Task: estimate the HSE06-D3(BJ)//r2SCAN+rVV10 result for the reaction Al(NH2)3* → Al vacancy + Al(NH2)3(g) at a top Al atom (originally bonded to 6 F) on α-AlF3(01-12) at its sixfold site (1.92 nm² cell) (remark: not checked against measurements).
Answer: desorption energy (E_des) of the etch product 6.55 eV

Task: estimate the HSE06-D3(BJ)//r2SCAN+rVV10 result for the reaction Cu(CNCH3)2* + Cl* → Cu vacancy + CuCl(CNCH3)2(g) at a top Cu atom (originally bonded to 3 Cl) on CuCl(110) (cell area 1.60 nm²) (remark: not checked against measurements; the whole slab distorted, so it may not be the real surface).
Answer: desorption energy (E_des) of the etch product 2.33 eV

Q: What does r2SCAN+rVV10 give for the reaction Sc(dmae)* + 2 F* → Sc vacancy + ScF2(dmae)(g) (dmae = 2-dimethylaminoethoxide) at a top Sc atom (originally bonded to 5 F) on ScF3(100) at its fivefold site (1.62 nm² cell) (remark: not checked against measurements; includes a rearrangement of the surface; the vacancy's form may be peculiar to r2SCAN+rVV10)?
A: The desorption energy (E_des) of the etch product is 5.72 eV.

Task: estimate the HSE06-D3(BJ)//r2SCAN+rVV10 result for the reaction Hf(HCOO)* + 3 F* → Hf vacancy + HfF3(HCOO)(g) at a top Hf atom (originally bonded to 6 F; already out on the surface, 6.3 Å from its lattice site) on fluorinated (-111)-oriented slab of monoclinic HfO2 with 18.3 × 10¹⁴ fluorine atoms per cm² (restructured surface, 1.31 nm² supercell) (remark: not checked against measurements; includes a rearrangement of the surface; the surface has many rebuilt forms, and lower ones may exist; the surface is metastable, as it has a lower form).
Answer: desorption energy (E_des) of the etch product 2.89 eV

Q: What does r2SCAN+rVV10 give for the reaction Zr(NH2)4* → Zr(NH2)4(g) at the added Zr atom (originally bonded to 6 F) on β-phase ZrF4(100) with a single added ZrF4 unit (cell area 1.54 nm²) (remark: not checked against measurements; a state may be metastable)?
A: The desorption energy (E_des) of the etch product is 3.96 eV.

Task: estimate the HSE06-D3(BJ)//r2SCAN+rVV10 result for the reaction Cd(py)* + 2 F* → Cd vacancy + CdF2(py)(g) (py = pyridine) at a top Cd atom (originally bonded to 7 F) on CdF2(111) (cell area 1.50 nm²) (remark: not checked against measurements).
Answer: desorption energy (E_des) of the etch product 4.31 eV

Q: What does r2SCAN+rVV10 give for the reaction Ba(NMe2)* + F* → Ba vacancy + BaF(NMe2)(g) at a top Ba atom (originally bonded to 7 F) on BaF2(111) (cell area 1.48 nm²) (remark: not checked against measurements)?
A: The desorption energy (E_des) of the etch product is 5.47 eV.

Q: What does RPBE//r2SCAN+rVV10 give for the reaction Zn(THF)* + 2 F* → Zn vacancy + ZnF2(THF)(g) at a top Zn atom (originally bonded to 5 F) on ZnF2(110) (cell area 1.65 nm²) (remark: not checked against measurements)?
A: The desorption energy (E_des) of the etch product is 1.79 eV.